Calculated properties

Formula; Symmetry; Case; Theory; Result
Cd5SeTe4; I-4; +4.5% uniaxial strain along [110], other dimensions held; GGA-PBEsol; "mean distance to the nearest neighbour 2.757 Å; shortest distance from Te to its first shell of neighbours 2.824 Å; longest distance from Te to its first shell of neighbours 2.857 Å"
Cd-Ag compound CdAg; P6̄m2; in the CdZn lattice; GGA-PBEsol; "mean distance to the nearest neighbour 2.858 Å; mean distance from the Ag site to its 12 nearest neighbours 2.939 Å"
Fe₄SbAs; P4mm; -3.6% biaxial (110) strain at constant perpendicular cell length; GGA-PBEsol; "mean distance to the nearest neighbour 2.372 Å; shortest distance from Fe to its first shell of neighbours 2.348 Å; longest distance from Fe to its first shell of neighbours 2.640 Å"
lead strontium ruthenium oxide (PbSrRu₂O₆); Imm2; in the BaSrRu₂O₆ lattice; GGA-PBE; "mean distance to the nearest neighbour 2.131 Å; mean distance from the Pb site to its 12 nearest neighbours 2.846 Å"
titanium tantalum niobium nitride (TiTaNb₄N₆); P3m1; shear strain of +2.25% between the [0001] and [11̄00] directions; GGA-PBE; "mean distance to the nearest neighbour 2.195 Å; shortest distance from N to its first shell of neighbours 2.147 Å; longest distance from N to its first shell of neighbours 2.260 Å"
In5AlP3As3; P3m1; +1.8% shear strain between [11-20] and [1-100]; GGA-PBEsol; "mean distance to the nearest neighbour 2.534 Å; shortest distance from P to its first shell of neighbours 2.539 Å; longest distance from P to its first shell of neighbours 2.561 Å"
BeTeO₄; I4̄; shear strain of +1.8% between the [100] and [001] directions; r²SCAN; "mean distance to the nearest neighbour 1.655 Å; shortest distance from Te to its first shell of neighbours 1.816 Å; longest distance from Te to its first shell of neighbours 1.816 Å"
Al₂AsSb; P4̄m2; in the Ga₂AsSb lattice; GGA-PBE; "mean distance to the nearest neighbour 2.566 Å; mean distance from the Al site to its 4 nearest neighbours 2.597 Å"